crystal; space group; system; functional; remark; principal HFCC A(⁷³Ge), smallest in magnitude [MHz]; ⁷³Ge hyperfine principal value A_2 (ordered by magnitude) [MHz]; largest-magnitude principal value of the ⁷³Ge hyperfine tensor [MHz]
diamond-cubic Ge; Fd-3m; N on Ge's site next to a vacancy of Ge, at the measured lattice, charge 0, spin 1/2, about Cs symmetry, nucleus: Ge with 4 Ge at 2.44 to 2.48 Å, 5.86 Å from the atom with the most spin, mean of 2 alike; HSE06 hybrid DFT; "probably depends on the cell's size; sensitive to the k-mesh; rough, as it's sensitive to the k-mesh; the isotropic part lacks core polarization"; -8.41; -8.65; -15.4